Simulation summary

HfO2 [Pca21], interstitial Co, in the lowest form on its migration path; HSE06 hybrid DFT (remark: the supercell may bias an open shell's anisotropy; not checked against measurements); lowest principal value of the elastic dipole (positive if it expands the crystal) (charge 0) 9.8 eV; middle principal value of the elastic dipole (positive if it expands the crystal) (charge 0) 11.9 eV; highest principal value of the elastic dipole (positive if it expands the crystal) (charge 0) 14.6 eV
4H-carborundum, vacancy–Ti defect pair (Va_{C}–Ti_{Si}), lowest formation energy configuration for each q; HSE06 hybrid DFT (remark: not checked against measurements); lowest principal value of the elastic dipole (positive if it expands the crystal) (charge +1, Fermi level at the valence band top) -2.5 eV; middle principal value of the elastic dipole (positive if it expands the crystal) (charge +1, Fermi level at the valence band top) -1.4 eV; highest principal value of the elastic dipole (positive if it expands the crystal) (charge +1, Fermi level at the valence band top) 7.5 eV
wurtzite GaN [P63mc], Os on Ga's site, in its lowest form at each charge; HSE06 hybrid DFT (remark: not checked against measurements); lowest principal value of the elastic dipole (positive if it expands the crystal) (charge +1, Fermi level at the valence band top) 1.5 eV; middle principal value of the elastic dipole (positive if it expands the crystal) (charge +1, Fermi level at the valence band top) 6.2 eV; highest principal value of the elastic dipole (positive if it expands the crystal) (charge +1, Fermi level at the valence band top) 6.2 eV
corundum (aluminium oxide), substitutional Os impurity at the Al site (Os_{Al}), lowest formation energy configuration for each q; DD-r2SCAN (remark: not checked against measurements); lowest principal value of the elastic dipole (positive if it expands the crystal) (charge -1, Fermi level at the valence band top) 9.9 eV; middle principal value of the elastic dipole (positive if it expands the crystal) (charge -1, Fermi level at the valence band top) 18.9 eV; highest principal value of the elastic dipole (positive if it expands the crystal) (charge -1, Fermi level at the valence band top) 18.9 eV